DFT results

* zinc-blende GaAs, O substituting for As (OAs), charge 0, spin 1/2, about C3v symmetry, nucleus: As with 4 Ga at 2.45 to 2.46 Å, 6.21 Å from the atom with the most spin, mean of 3 alike: DD-PBE0 on HSE06 geometries (remark: this charge is never the stable one) quadrupole coupling eQVzz/h of ⁷⁵As -2.34 MHz, net spin on the atom (in its Voronoi cell) 0.017 electrons